First-principles data

Si(100) (2×1) reconstructed surface with every dimer atom capped by one H, reaction MoO2Cl2 → MoOCl2* + O*, 1.18 nm² cell by r2SCAN+rVV10 (remark: this method missed its lab check on barriers; a lower, reacted state exists; a spin crossing wasn't calculated; a structure isn't fully relaxed; the path was followed in a higher electronic state) → energy barrier with respect to the adsorbed state 1.13 eV
amorphous SiO2 with a surface OH concentration of 4.1 per nm², reaction O-H* + O-SiH2(NEt2)* → (O)2SiH2* + HNEt2 (later ligand exchange; following O-H* + SiH2(NEt2)2 → O-SiH2(NEt2)* + HNEt2; the grafted Si is bonded to one O of the surface), 1.45 nm² cell by rev-vdW-DF2//r2SCAN+rVV10 (remark: r2SCAN+rVV10 missed its lab check on barriers; may be largely strain; one patch of a glass that a learned potential made) → energy barrier 0.52 eV, ΔE‡_rev (adsorbed products) 0.74 eV, ΔE‡_overall, largest rise from any state to a subsequent one, desorption step included 0.52 eV
pristine Si0.5Ge0.5(100) with tilted dimers in a p(2×2) arrangement, reaction GeH4 → GeH3* + H*, 1.22 nm² cell by rev-vdW-DF2//r2SCAN+rVV10 (remark: r2SCAN+rVV10 missed its lab check on barriers; a lower path may exist; one random arrangement of the alloy) → energy barrier with respect to the adsorbed state 0.39 eV, transition-state energy relative to the separated reactants 0.02 eV
β-Si3N4(0001) with 6.0 NH2 and 6.0 NH per nm², reaction N-H* + GaMe3 → N-GaMe2* + CH4 (first ligand exchange), 1.50 nm² cell by HSE06-D3(BJ)//r2SCAN+rVV10 (remark: r2SCAN+rVV10 missed its lab check on barriers) → activation energy with respect to the adsorbed reactant 1.42 eV, transition-state energy relative to the separated reactants 0.28 eV, ΔE‡_rev (adsorbed products) 1.45 eV
OH-terminated amorphous Al2O3 (7.2 OH nm⁻²), reaction O-H* + Hf(OtBu)4 → O-Hf(OtBu)3* + tBuOH (Hf(OtBu)4 = tetrakis(tert-butoxo)hafnium), 2.22 nm² cell by ωB97M-V//r2SCAN+rVV10 (remark: r2SCAN+rVV10 missed its lab check on barriers; an approximate top, which may be no true saddle; includes a surface proton's move; one patch of a glass that a learned potential made; other bonds change too; the slab has a lower form) → energy barrier with respect to the adsorbed state 0.20 eV
clean Si(001)-2×1 with a single C atom at the nearest non-bonded equivalent surface site, reaction SiH3CH3(g) → SiH2CH3* + H* (dissociative adsorption) at the two atoms of one dimer (bare Si and bare Si), 2.36 nm² cell by rev-vdW-DF2//r2SCAN+rVV10 (remark: r2SCAN+rVV10 missed its lab check on barriers) → activation energy with respect to the adsorbed reactant 0.29 eV, transition-state energy relative to the separated reactants -0.21 eV, reverse reaction barrier 1.93 eV
bare Mo(110), reaction AlMe2(OiPr) → AlMe(OiPr)* + Me* (dissociative adsorption), 1.12 nm² cell by r2SCAN+rVV10 (remark: this method missed its lab check on barriers; a higher saddle may lie on the way; the saddle covers only a later part of the step) → Ea from the start of the path 0.09 eV, transition-state energy relative to the separated reactants -2.96 eV, reverse reaction barrier 0.31 eV
otherwise clean Ge(001)-(2×1) surface, reaction Cl* + H* → HCl(g) (recombinative desorption) at neighbouring atoms of two dimers in one row (Ge-Cl and Ge-H), 2.56 nm² cell by rev-vdW-DF2//r2SCAN+rVV10 (remark: r2SCAN+rVV10 missed its lab check on barriers) → energy barrier 1.16 eV, ΔE‡_rev (adsorbed products) 0.03 eV, ΔE‡_overall, largest rise from any state to a subsequent one, desorption step included 1.45 eV